According to binary-encounter-Bethe (BEB) theory on G0W0 levels//ωB97X-D3(BJ), gaseous BCl2(SMe) (name: dichloro(methanethiolato)borane) (remark: not checked against measurements) has an electron energy at the peak of the ionisation cross section of 68 eV.

At the binary-encounter-Bethe (BEB) theory on G0W0 levels//ωB97X-D3(BJ) level, gaseous SiH3(NHMe) (name: (methylamino)silane) (remark: not checked against measurements) shows an electron energy at the peak of the ionisation cross section of 69 eV.